{"formula": "Ag2ZnSnS4", "sg": "I-42m", "xc": "GW (G0W0@r2SCAN)", "quasiparticle residue at the top of the valence band": 0.75, "Z factor at the conduction band edge": 0.79}
{"formula": "monoclinic Cu2CdSiSe3S", "sg": "#8", "xc": "GW (G0W0@r2SCAN)", "quasiparticle residue at the top of the valence band": 0.71, "Z factor at the conduction band edge": 0.78}